First-principles data

## In$_2$N$_2$Sr in R-3m, #166
derived from AMSET without the carriers' screening of phonons (r²SCAN's bands fitted to HSE06's, with spin-orbit coupling), and from the phonons' Boltzmann equation (r²SCAN) results
dimensionless figure of merit at 300 K, optimised over hole concentration, using the computed phonon thermal conductivity: 0.0183

## ZnGaON in Pmc21
derived from AMSET without the carriers' screening of phonons (r²SCAN's bands fitted to HSE06's, with spin-orbit coupling), and from the phonons' Boltzmann equation (r²SCAN) results
dimensionless figure of merit at 300 K, optimised over hole concentration, using the computed phonon thermal conductivity: 0.0059

## AsCd$_2$P$_3$Sn$_2$ in C2, #5
derived from AMSET without the carriers' screening of phonons (r²SCAN's bands fitted to HSE06's, with spin-orbit coupling), and from the phonons' Boltzmann equation (r²SCAN+rVV10) results
dimensionless figure of merit at 300 K, optimised over hole concentration, using the computed phonon thermal conductivity: 0.0393

## Ag$_2$BeSiTe$_4$ in I-4, #82
derived from AMSET without the carriers' screening of phonons (r²SCAN's bands fitted to HSE06's, with spin-orbit coupling), and from the phonons' Boltzmann equation (r²SCAN+rVV10) results
dimensionless figure of merit at 300 K, optimised over hole concentration, using the computed phonon thermal conductivity: 0.12

## AlNOZn in Pmc2$_1$, #26
derived from AMSET without the carriers' screening of phonons (r²SCAN's bands fitted to HSE06's, with spin-orbit coupling), and from the phonons' Boltzmann equation (r²SCAN) results
dimensionless figure of merit at 300 K, optimised over hole concentration, using the computed phonon thermal conductivity: 0.0061

## Ga$_4$Sb$_2$SeSn in I-42m, #121
derived from AMSET without the carriers' screening of phonons (r²SCAN's bands fitted to HSE06's, with spin-orbit coupling), and from the phonons' Boltzmann equation (r²SCAN+rVV10) results
dimensionless figure of merit at 300 K, optimised over hole concentration, using the computed phonon thermal conductivity: 0.0449

## AgInMg$_2$Te$_4$ in I-42m, #121
derived from AMSET without the carriers' screening of phonons (r²SCAN's bands fitted to HSE06's, with spin-orbit coupling), and from the phonons' Boltzmann equation (r²SCAN+rVV10) results
dimensionless figure of merit at 300 K, optimised over hole concentration, using the computed phonon thermal conductivity: 0.088

## CsSe$_3$Te in P2$_1$/c, #14
derived from AMSET without the carriers' screening of phonons (r²SCAN's bands fitted to HSE06's, with spin-orbit coupling), and from the phonons' Boltzmann equation (r²SCAN+rVV10) results
dimensionless figure of merit at 300 K, optimised over hole concentration, using the computed phonon thermal conductivity: 0.177